DFT results

With RPBE, we obtain for the (001) surface of orthorhombic Mn4Fe3Al [Immm] an adsorption energy of O by RPBE of -1.34 eV, an adsorption energy of C by RPBE of 0.62 eV and an adsorption energy of C less that of O by RPBE of 1.96 eV.
With RPBE, we obtain for the (001) surface of tetragonal CaAl2Ge2 [I4/mmm] an adsorption energy of O by RPBE of -0.312 eV.
Calculations on orthorhombic Zr3GaC [Cmcm] with RPBE (remark: −3.22 eV and −2.96 eV on other faces) yield an adsorption energy of O by RPBE of -2.482 eV.
Calculations on the (131) surface of orthorhombic MnFe2Ga3 [Cmmm] with RPBE yield an adsorption energy of O by RPBE of -0.05 eV, an adsorption energy of CO by RPBE of -1.33 eV and an adsorption energy of O less that of CO by RPBE of 1.28 eV.
Calculations on the (110) surface of CaF2-type PtAl2 (slab: large) with RPBE yield an adsorption energy of O by RPBE of -1.491 eV.
Calculations on the (001) surface of tetragonal Ta5Mo4Co [P4/mmm] with RPBE yield an adsorption energy of O by RPBE of -1.741 eV.
Calculations on the (011) surface of orthorhombic TaSn2 [Fddd] with RPBE yield an adsorption energy of O by RPBE of -1.36 eV.
With RPBE, we obtain for the (104) surface of MnFe3Al4 [P4/mmm] an adsorption energy of O by RPBE of -0.999 eV.
With RPBE, we obtain for the (100) surface of cubic perovskite BaMoO3 [Pm-3m] an adsorption energy of O by RPBE of -0.95 eV.
With RPBE, we obtain for tetragonal Pd5TlAs [P4/mmm] (remark: +2.04 eV on another face) an adsorption energy of O by RPBE of 1.691 eV.
With RPBE, we obtain for the (010) surface of orthorhombic Sc5AsSe4 [Immm] an adsorption energy of O by RPBE of -0.64 eV.
With RPBE, we obtain for the (301) surface of tetragonal Fe4Pd5 [I4/mmm] an adsorption energy of O by RPBE of -0.525 eV.